Calculated properties

rev-vdW-DF2 run on 3-atom Zn nanocluster on the Si(100)-(2×1) surface whose dimer atoms are each terminated by one H, lowest-energy structure found, unreacted with the surface (remark: the same calculation in r2SCAN+rVV10 missed its lab check) finished: binding energy per atom against isolated adatoms (positive if bound) = 0.10 eV, energy to detach one atom as an isolated adatom = 0.21 eV, energy per atom relative to the bulk metal = 0.85 eV, binding energy per atom against free atoms (positive if bound) = 0.25 eV